Calculated properties

We ran EV93 on a (110)-oriented Ni2PdPt2Fe5 surface (space group P4/mmm) (7.4 Å thin film) and found that its density of states within about 0.2 eV of the Fermi level is 0.919 states/eV per atom, its spin polarisation near the Fermi level is -59.79 % and its largest spin moment on one atom is 3.150 μB. When a (100)-oriented AlPtCa surface (space group Pnma) (3.5 Å thin film) is calculated with r2SCAN (remark: doubtful), the density of states within about 0.2 eV of the Fermi level is 0.545 states/eV per atom.